[GGA-PBEsol] ferroelectric orthorhombic HfO2, C_i, in the lowest-energy configuration along its migration path (remark: a rival form or path lies close; not checked against measurements): relaxation volume of the defect with charge +4, electron chemical potential at the VBM = 12.4 Å3, V_rel (q = +4, EF = CBM) = 19.7 Å3
[r²SCAN] InGaZnO4 in P2/m, substitutional vanadium on the gallium site, ordered cation arrangement, most stable geometry at each charge q (remark: not checked against measurements): defect relaxation volume for q = 0 = 1.8 Å3
[r²SCAN] VN in P-6m2, H trapped at a vacancy of V, H next to 1 N (remark: rough, from a coarse k-mesh): Ω_rel = -0.3 Å3
[r²SCAN] monoclinic ZrO2, F_O–Cl_O pair, energetically preferred configuration in each charge state (remark: not checked against measurements): defect relaxation volume for q = 0 = 5.7 Å3, slope of the defect formation energy versus biaxial strain in the (001) plane (tensile positive) for charge state 0 = -231 meV/%, formation energy change per unit tensile strain under [100] uniaxial stress, defect charge 0 = -22 meV/%
[RPBE] hcp Ru in P63/mmc, Co on Ru's site next to a vacancy of Ru, in the lowest form on its migration path (remark: a rival form or path lies close; the same calculation in PBEsol missed its lab check): Ω_rel = -6.6 Å3
[r²SCAN] Mo3Al in Pm-3n, H_i, energetically preferred site, H with 3 Mo and 1 Al neighbors (remark: rough, from a coarse k-mesh): Ω_rel = 2.7 Å3
[HSE] wurtzite GaN in P63mc, vacancy of Ga next to interstitial H, in its lowest form at each charge (remark: not checked against measurements): relaxation volume of the defect with charge -1, electron chemical potential at the VBM = 2.4 Å3, V_rel (q = -1, EF = CBM) = -3.7 Å3, dE_f/dε_∥ ((001) biaxial strain, tension positive, charge state -1, EF = E_VBM) = -10 meV/%, rate of change of the formation energy with uniaxial-stress tensile strain along [100], q = -1, Fermi energy at the valence band edge, lowest value over orientations = -6 meV/%, max. dE_f/dε over orientations (uniaxial stress ∥ [100], tensile ε > 0, q = -1, EF = E_VBM) = 2 meV/%
[r²SCAN] θ-Al2O3 in C2/m, V_Al–N_O pair, energetically preferred configuration in each charge state (remark: not checked against measurements): relaxation volume of the defect with charge +1, electron chemical potential at the VBM = 1.2 Å3, V_rel (q = +1, EF = CBM) = 8.4 Å3
[r²SCAN] rock-salt TiN in Fm-3m, interstitial He, in the lowest form on its migration path (remark: not checked against measurements): Ω_rel = 5.8 Å3
[r²SCAN] Mo5Si3 in I4/mcm, V_Si, Wyckoff multiplicity 4, site symmetry 422: relaxation volume V_rel calculated with a supercell of 128 lattice sites = -5.3 Å3
[HSE] zinc-blende SiGe, N_Si, ordered alloy, ground-state structure in each charge state (remark: not checked against measurements): relaxation volume of the defect with charge +1, electron chemical potential at the VBM = -21.7 Å3, V_rel (q = +1, EF = CBM) = -24.5 Å3, dE_f/dε_∥ ((001) biaxial strain, tension positive, charge state +1, EF = E_VBM) = 149 meV/%, ∂E_form/∂ε for [110] uniaxial loading with free lateral relaxation, tensile strain positive, charge +1, Fermi energy at the VBM = 72 meV/%
[HSE] zinc-blende ZnS in F-43m, V_Zn, energetically preferred configuration in each charge state (remark: not checked against measurements): defect relaxation volume for q = 0 = 2.4 Å3, minimum dE_f/dε over defect orientations for biaxial tensile strain in the (001) plane, charge state 0 = -45 meV/%, largest (most positive or least negative) strain derivative of the formation energy among defect orientations, (001) biaxial tension, q = 0 = 62 meV/%, minimum ∂E_form/∂ε over orientations, uniaxial tension along [110] with lateral relaxation, charge state 0 = -23 meV/%, highest slope of formation energy vs. tensile strain among defect orientations, uniaxial stress along [110], charge 0 = 58 meV/%
[GGA-PBEsol] rutile GeO2 in P42/mnm, Ti on Ge's site next to a vacancy of Ge, in the lowest form on its migration path (remark: a rival form or path lies close; not checked against measurements): relaxation volume of the defect with charge -4, electron chemical potential at the VBM = 14.3 Å3, V_rel (q = -4, EF = CBM) = -18.6 Å3
[GGA-PBEsol] ZnO, V_Zn–Li_Zn pair, in the lowest-energy configuration along its migration path (remark: the pair may not be bound; a rival form or path lies close; not checked against measurements): relaxation volume of the defect with charge -3, electron chemical potential at the VBM = -1.8 Å3, V_rel (q = -3, EF = CBM) = -6.6 Å3
[HSE] C in Fd-3m, Ir on C's site, in its lowest form at each charge: defect relaxation volume for q = 0 = 13.7 Å3, slope of the defect formation energy versus biaxial strain in the (001) plane (tensile positive) for charge state 0 = -706 meV/%, minimum ∂E_form/∂ε over orientations, uniaxial tension along [110] with lateral relaxation, charge state 0 = -386 meV/%, highest slope of formation energy vs. tensile strain among defect orientations, uniaxial stress along [110], charge 0 = -313 meV/%
[DD-r2SCAN] AlN, C_i, energetically preferred configuration in each charge state (remark: not checked against measurements): relaxation volume of the defect with charge +2, electron chemical potential at the VBM = 12.5 Å3, V_rel (q = +2, EF = CBM) = 26.5 Å3, dE_f/dε_∥ ((001) biaxial strain, tension positive, charge state +2, EF = E_VBM) = 5 meV/%, ∂E_form/∂ε for [100] uniaxial loading with free lateral relaxation, tensile strain positive, charge +2, Fermi energy at the VBM = 2 meV/%
[r²SCAN] α-quartz SiO2 in P3221, Sn on Si's site, in its lowest form at each charge (remark: not checked against measurements): defect relaxation volume for q = 0 = 13.4 Å3, slope of the defect formation energy versus biaxial strain in the (001) plane (tensile positive) for charge state 0 = -53 meV/%, minimum ∂E_form/∂ε over orientations, uniaxial tension along [100] with lateral relaxation, charge state 0 = -39 meV/%, highest slope of formation energy vs. tensile strain among defect orientations, uniaxial stress along [100], charge 0 = 12 meV/%
[r²SCAN] 4H-SiC, F_i–B_C pair, energetically preferred configuration in each charge state (remark: not checked against measurements): relaxation volume of the defect with charge +1, electron chemical potential at the VBM = 13.8 Å3, V_rel (q = +1, EF = CBM) = 14.2 Å3, dE_f/dε_∥ ((001) biaxial strain, tension positive, charge state +1, EF = E_VBM) = -227 meV/%, rate of change of the formation energy with uniaxial-stress tensile strain along [100], q = +1, Fermi energy at the valence band edge, lowest value over orientations = -130 meV/%, max. dE_f/dε over orientations (uniaxial stress ∥ [100], tensile ε > 0, q = +1, EF = E_VBM) = -71 meV/%
[HSEsol] bixbyite In2O3 in Ia-3, Cu on In's site, in its lowest form at each charge (remark: the spin is unsure; not checked against measurements): relaxation volume of the defect with charge +1, electron chemical potential at the VBM = -6.8 Å3, V_rel (q = +1, EF = CBM) = -1.3 Å3
[RPBE] C16 CuAl2, Mn_Al (remark: not checked against measurements): Ω_rel = -2.4 Å3, site-projected magnetic moment at the solute, μ_solute = 3.5 μB, difference in total spin moment between the defective and perfect supercells, M(defect) − M(perfect) = 3.6 μB, formation energy sensitivity to equibiaxial tensile strain in the (001) plane, ∂E_form/∂ε = -3 meV/%, dE_f/dε (uniaxial stress ∥ [100], tensile ε > 0) = -1 meV/%
[r²SCAN] rhombohedral LaAlO3 in R-3c, vacancy of Al next to a vacancy of O, in its lowest form at each charge (remark: rough, as the host's stress is far from linear; not checked against measurements): relaxation volume of the defect with charge -3, electron chemical potential at the VBM = 6.5 Å3, V_rel (q = -3, EF = CBM) = 9.3 Å3, dE_f/dε_∥ ((001) biaxial strain, tension positive, charge state -3, EF = E_VBM) = -97 meV/%, rate of change of the formation energy with uniaxial-stress tensile strain along [100], q = -3, Fermi energy at the valence band edge, lowest value over orientations = -101 meV/%, max. dE_f/dε over orientations (uniaxial stress ∥ [100], tensile ε > 0, q = -3, EF = E_VBM) = 19 meV/%
[r²SCAN] CoSi2 in Fm-3m, F_i: relaxation volume V_rel calculated with a supercell of 192 lattice sites = 14.7 Å3, distance from the point-defect atom to the closest silicon atom = 1.79 angstrom, net atomic charge of the F defect atom from Bader analysis = -0.97 e
[r²SCAN] W in Im-3m, diffusion of interstitial boron, B in 4-fold W coordination at the rate-determining saddle point for three-dimensional diffusion (remark: rough, from a coarse k-mesh): Ω_rel = 10.4 Å3
[DD-r2SCAN] diamond cubic Si in Fd-3m, Al on Si's site next to interstitial Cu, in its lowest form at each charge: defect relaxation volume for q = 0 = 9.7 Å3, slope of the defect formation energy versus biaxial strain in the (001) plane (tensile positive) for charge state 0 = -76 meV/%, minimum ∂E_form/∂ε over orientations, uniaxial tension along [110] with lateral relaxation, charge state 0 = -45 meV/%, highest slope of formation energy vs. tensile strain among defect orientations, uniaxial stress along [110], charge 0 = -26 meV/%